Simulation summary

Compound & Symmetry & Functional & Result \\
\hline
chalcopyrite AgFeSe₂ & I4̄2d & B3LYP & ΔH_f -0.5 eV/atom \\
tetragonal BaWO₄ & - & SCAN & computed minimum direct band gap 5.34 eV \\